Simulation summary

crystal, symmetry, case, functional, remark, result
Nb(110) substrate with a pseudomorphic Re coating, -, -, r²SCAN+rVV10, this method missed its lab check on wetting, "energy per atom to add monolayer 1 from the unstrained bulk metal (negative if it wets) 0.33 eV; energy per atom to add monolayer 2 from the unstrained bulk metal 0.62 eV; energy per atom to add monolayer 3 from the unstrained bulk metal 0.15 eV; change in surface energy from the first monolayer, against the bulk metal 0.68 J/m²; binding energy per atom of the first monolayer against free atoms (positive if bound) 7.64 eV; energy per atom to bury the first monolayer under the substrate's top layer -0.57 eV"
amorphous InGaZnO4, -, "O atom (of a hydroxyl; neighbours Zn at 2.03 Å (which has 4 O), In at 2.19 Å (5 O), Zn at 2.42 Å (5 O); H at 0.977 Å; 0.98 Å from the defect) at interstitial H (charge +1; as a hydroxyl; nearest metals Ga at 2.3 Å, Zn at 2.5 Å, Zn at 2.5 Å, In at 2.6 Å and Zn at 2.7 Å), smeared by 1 eV, energy axis anchored to the peak position measured for ZnO", r²SCAN with half a core hole, not checked against measurements; a learned potential made the glass, peak cross-section of the O K-edge absorption (1st of 2 peaks) 1.11 Mb; peak cross-section of the O K-edge absorption (2nd of 2 peaks) 1.15 Mb
amorphous 1:3:2 indium-gallium-zinc oxide, -, "Zn atom (bonded to 4 O; to 5 O without the defect; 2.53 Å from the defect) at an O vacancy (charge +2; the missing O was bonded to 2 In, 1 Ga and 1 Zn; nearest metals In at 2.1 Å, Ga at 2.2 Å, Zn at 2.5 Å, Zn at 3.6 Å and In at 3.6 Å)", r²SCAN, such values missed their lab check; a learned potential made the glass, quadrupole coupling C_Q of ⁶⁷Zn 17.5 MHz; field-gradient asymmetry η 0.57
"fluorinated (0001)-oriented alpha-phase Al2O3, fluorine areal density 10.2×10¹⁴ cm⁻²", -, "reaction Al* + 3 F* + 3 C2H6(g) → Al vacancy + Al(C2H5)3(g) + 3 HF(g) at a top Al atom (originally bonded to 3 F and 3 O), with surface reconstruction, 1.37 nm² surface cell", r²SCAN+rVV10, "this method missed its lab check on which materials etch; the starting site has a lower form; the surface has many rebuilt forms, and lower ones may exist", overall reaction energy per atom removed 10.99 eV
amorphous SiO2 with 4.1 OH/nm², -, "(dimethylamino)trimethylsilane adsorbed, 1.45 nm² supercell", r²SCAN+rVV10, one patch of a glass that a learned potential made; the slab has a lower form, "change in the cell's dipole moment on adsorption (positive if its positive end points outward) 0.23 e Å; zero-point correction to the adsorption energy 0.04 eV; harmonic entropy of adsorption (250 °C, 1 bar) -198 J/(mol K)"
"a single W adatom on bare CoSi2(111), ending in a Si-Co-Si trilayer", -, unreacted with the surface, RPBE, the same calculation in r2SCAN+rVV10 missed its lab check, binding energy against the free atom (positive if bound) 6.87 eV
Y-doped zinc-blende Al0.75Sc0.25N (4.17% of cations replaced), -, "zero external stress, random alloy modelled by one Al34Sc12Y2N48 SQS", r²SCAN+rVV10, -, effective coordination number of Al 4.0; mean bond length of Al 1.911 Å; effective coordination number of Sc 4.0; mean bond length of Sc 2.070 Å; effective coordination number of Y 4.0; mean bond length of Y 2.193 Å
amorphous Si3N4 with surface densities of 4.3 NH2 and 4.3 NH per nm², -, "reaction [C5H7O2]* + Hf(NEtMe)4 → NEtMe* + [C5H7O2]Hf(NEtMe)3 (Hf(NEtMe)4 = tetrakis(ethylmethylamido)hafnium) at a full inhibitor layer of acetylacetone (enol) (bound by Hacac + NH2* → C5H7O2* + NH3; 3.4 per nm²), less one molecule per cell,, 1.16 nm² supercell", HSE06-D3(BJ)//r²SCAN+rVV10, "not checked against measurements; from a constrained structure, not a true saddle; its edge-sharing tetrahedra may be unusually reactive; one patch of a glass that a learned potential made; the slab has a lower form", transition-state energy (relative to the separated reactants) 3.18 eV
a-In-Ga-O (cation ratio In:Ga = 1:1), -, "O atom (bonded to 3 In and 1 Ga; 3.30 Å from the defect) at interstitial H (charge +1; as a hydroxyl; nearest metals Ga at 2.3 Å, Ga at 2.3 Å, Ga at 2.5 Å, Ga at 2.9 Å and In at 3.2 Å)", r²SCAN, such values missed their lab check; a learned potential made the glass, quadrupole coupling C_Q of ¹⁷O -3.70 MHz; field-gradient asymmetry η 0.19
gas-phase dissociation ZrCl4(OMe2)⁻ → ZrCl3(OMe2)⁻ + Cl, -, -, ωB97M-V//ωB97X-D3(BJ), not checked against measurements; a ground state's spin is unsure; spin-contaminated, dissociation energy at 0 K 5.27 eV
amorphous HfO2 with 6.7 OH/nm², -, "reaction O-H* + HfCl4 → O-HfCl3* + HCl at a full inhibitor layer of ethanethiol (bound by EtSH + OH* → C2H5S* + H2O; 3.3 per nm²), 1.19 nm² supercell", ωB97M-V//r²SCAN+rVV10, not checked against measurements; one patch of a glass that a learned potential made; the separated products may be too high, reaction energy (from the separated reactants to the separated products) -0.80 eV
reaction BH3(CO)(g) + e⁻ → BH3(g) + CO⁺(g) + 2e⁻, -, -, r²SCAN-D4//ωB97X-D3(BJ), not checked against measurements, thermochemical threshold energy at 0 K 15.32 eV
third transition state in the aqueous cleavage of the Si-O bond of Si(OSiH3)3-OSiH3 (a cluster model of SiO2) by water, -, "3 further explicit waters, in pure water, associative path; at this point: Si-O breaks and H transfer", B3LYP-D4/C-PCM, -, Si-O distance (bond to the leaving group) 1.875 Å; magnitude of the imaginary frequency 571 cm-1
amorphous 2:1:3 indium-gallium-zinc oxide, -, "O atom (bonded to 1 In and 3 Zn; 3.20 Å from the defect) at an O vacancy (charge 0; the missing O was bonded to 1 In and 2 Zn; nearest metals In at 1.2 Å, Zn at 2.3 Å, Zn at 2.4 Å, In at 3.0 Å and Zn at 3.1 Å)", LAK on r²SCAN geometries, such values missed their lab check; a learned potential made the glass; includes a lasting rearrangement of the glass, quadrupole coupling C_Q of ¹⁷O -1.38 MHz
added copper atom in amorphous SiO2 with OH/Si = 1/6, -, "in the 0 charge state, mean over the most stable site of each cell", DD-PBE0 on r²SCAN geometries, not checked against measurements; the glass is a bond-switching model, solution energy (against a free Cu atom) -0.54 eV
reaction Al(iPr-amd)Cl* → AlCl* + iPr-amd* on Al-terminated θ-CuAl2(001), -, "iPr-amd: N,N'-diisopropylacetamidinate", harmonic transition-state theory on optB88-vdW//rev-vdW-DF2, the same calculation in rev-vdW-DF2 missed its lab check on barriers, "log10 of the forward rate constant in s⁻¹ (200 °C) 4.0; log10 of the forward rate constant in s⁻¹ (300 °C) 5.7; log10 of the forward rate constant in s⁻¹ (400 °C) 6.9; log10 of the backward rate constant in s⁻¹ (300 °C, per site at unit coverages) 8.0"
isolated neutral V–Cd diatomic system, -, "different orbitals for different spins, lowest state found", scalar-relativistic r²SCAN, -, net number of unpaired spins (0.7 Å apart) 3; net number of unpaired spins (0.8 Å apart) 3; net number of unpaired spins (0.9 Å apart) 3; net number of unpaired spins (1 Å apart) 3; net number of unpaired spins (1.1 Å apart) 3; net number of unpaired spins (1.2 Å apart) 3
gas-phase reaction Ti(OiPr)4 → Ti(OiPr)3 + OiPr, -, -, a collision-limit estimate on ωB97M-V//PBE0-D3(BJ), not checked against measurements, log10 of an upper bound on the high-pressure rate constant in s⁻¹ (200 °C) -21.1; log10 of an upper bound on the high-pressure rate constant in s⁻¹ (300 °C) -13.5; log10 of an upper bound on the high-pressure rate constant in s⁻¹ (400 °C) -8.2
gaseous Os(OH)4, -, name: tetrahydroxoosmium, ωB97X-D3(BJ), a ground state's spin is unsure, shortest Os-O distance (center to ligand) 1.848 Å; longest Os-O distance (center to ligand) 1.923 Å; smallest O-Os-O angle 88 degrees; largest O-Os-O angle 179 degrees
BN, F-43m, "interstitial Si, neutral, 1e20 defects/cm³", PBEsol (partly with r²SCAN force constants) + T-matrix and Boltzmann transport, "the same calculation in r2SCAN missed its lab check; from a small supercell, whose images affect the defect strongly", reduction of the lattice thermal conductivity at 300 K 73 %; added thermal resistivity at 300 K 3.2 m K/kW
"vacancy-compensated Sc-doped Pca2₁ ZrO2, Sc on 6.25% of cation sites and vacancies on 1.56% of O sites", -, "(111) film, +1% biaxial strain, one Zr30Sc2O63 SQS", DFT-LDA, not checked against measurements, mean static permittivity (at fixed strain) 25.8; static permittivity normal to the film (at fixed strain) 25.2; mean optical permittivity 5.43; static permittivity along the long axis a (at fixed strain) 21.6; static permittivity along b (at fixed strain) 27.3; static permittivity along the polar axis c (at fixed strain) 28.5
a single Cu adatom on Ru(10-10), -, -, transition-state theory on PBEsol, the same calculation in r2SCAN+rVV10 missed its lab check on barriers, rate per path of hopping in the second easiest direction (25 °C) 0.015 s⁻¹; rate per path of hopping in the second easiest direction (100 °C) 11 s⁻¹; rate per path of hopping in the second easiest direction (250 °C) 21000 s⁻¹; rate per path of hopping in the second easiest direction (400 °C) 1.4e+06 s⁻¹
gas-phase reaction NHCHCHNH → NHCHCHN + H, -, -, ωB97M-V//PBE0-D3(BJ), -, reaction enthalpy at 298 K 382.0 kJ/mol
saddle point for the gas-phase GaF3 + HCl → GaClF2 + HF protonolysis reaction, -, S = 0 pathway, ωB97X-D3(BJ), -, Ga-F distance (breaking bond) 1.86 Å; Ga-F Mayer bond order (breaking bond) 0.69; H-Cl distance (breaking bond) 1.44 Å; H-Cl Mayer bond order (breaking bond) 0.66; Ga-Cl distance (forming bond) 2.36 Å; Ga-Cl Mayer bond order (forming bond) 0.58